formula  case  theory  remark  result
perovskite phase of PbTiO₃  coherently strained (110) film, biaxial ε∥ = +2%, P1 symmetry  r2SCAN+rVV10  not checked against measurements  O-projected weight of the valence band edge 0.66; Pb-projected weight of the valence band edge 0.33; CBM Ti fraction 0.93; CBM O fraction 0.07
rock-salt MgO with 2 Sc for Mg and 2 Li for Mg in 16 formula units  lowest arrangement found, stress-free, space group C2/m  r2SCAN+rVV10  not checked against measurements  O-projected weight of the valence band edge 0.97; CBM Sc fraction 0.85; CBM O fraction 0.13